r2SCAN+rVV10 run on fluorinated m-HfO₂(1̄11) slab with 18.3 F atoms per nm² of surface, C atom (bonded to H, 2 C and Mg; C-C 1.39 to 1.49 Å, C-Mg 2.28 Å) of intact adsorbed MgCp2, θ = 0.76 nm⁻² (remark: the surface is metastable, as it has a lower form; partly dissociated, with a bond stretched by over 18%; a bond of the surface opens) finished: interatomic distance between bonded C and H atoms = 1.09 angstrom, z coordinate relative to the highest non-hydrogen atom of the slab without adsorbate = 1.6 angstrom
r2SCAN+rVV10 run on clean NiSi(010) (Pnma setting, b the shortest axis), C atom (bonded to H, O and 2 C) of intact adsorbed AlMe2(OiPr), θ = 0.44 nm⁻² (remark: the thin slab distorts; the surface is metastable, as it has a lower form; at best metastable, as a reacted form is lower) finished: interatomic distance between bonded C and H atoms = 1.10 angstrom, interatomic distance between bonded C and O atoms = 1.48 angstrom, d(C–C) = 1.51 angstrom, z coordinate relative to the highest non-hydrogen atom of the slab without adsorbate = 2.5 angstrom
r2SCAN+rVV10 run on hydroxylated α-Al2O3(0001), with 15.3 bridging OH per nm², C atom (in a molecule with no bond to the surface; bonded to 2 H, C and P) of intact adsorbed BuPO3H2, coverage 0.73 per nm² finished: interatomic distance between bonded C and H atoms = 1.09 angstrom, d(C–C) = 1.53 angstrom, interatomic distance between bonded C and P atoms = 1.79 angstrom, z coordinate relative to the highest non-hydrogen atom of the slab without adsorbate = 4.7 angstrom
r2SCAN+rVV10 run on α-cristobalite SiO2(101) with 4.9 single silanols per nm², C atom (in C12H14Y; bonded to H, 2 C and Y; one of 8 alike) of the adsorbed product of the step O-H* + Y(MeCp)3 → O-Y(MeCp)2* + MeCpH, coverage 0.61 per nm² (remark: the product may have lower forms) finished: interatomic distance between bonded C and H atoms = 1.08 angstrom, minimum C–C bond length = 1.41 angstrom, longest C-C bond distance = 1.42 angstrom, interatomic distance between bonded C and Y atoms = 2.65 angstrom, z coordinate relative to the highest non-hydrogen atom of the slab without adsorbate = 2.4 angstrom
r2SCAN+rVV10 run on surface-hydroxylated bixbyite-structured In₂O₃(111) bearing 3.4 bridge-bonded OH per nm², C atom (in CH4GaO; bonded to 3 H and Ga) of the adsorbed product of the step O-GaMe2* + H2O → O-GaMe(OH)* + CH4 (earlier: GaMe3 binds at O-H and loses Me as CH4), θ = 0.56 nm⁻² (remark: the product may have lower forms) finished: interatomic distance between bonded C and H atoms = 1.09 angstrom, interatomic distance between bonded C and Ga atoms = 1.94 angstrom, z coordinate relative to the highest non-hydrogen atom of the slab without adsorbate = 2.5 angstrom
r2SCAN+rVV10 run on bare AlN(10-10), C atom (in C4H10Al; bonded to 2 H, C and Al) of reacted AlEt3 (split into C4H10Al (on Al and N) and C2H5 (on Al)), coverage 1.08 per nm² (remark: other products may be lower) finished: interatomic distance between bonded C and H atoms = 1.09 angstrom, d(C–C) = 1.54 angstrom, interatomic distance between bonded C and Al atoms = 1.98 angstrom, z coordinate relative to the highest non-hydrogen atom of the slab without adsorbate = 2.9 angstrom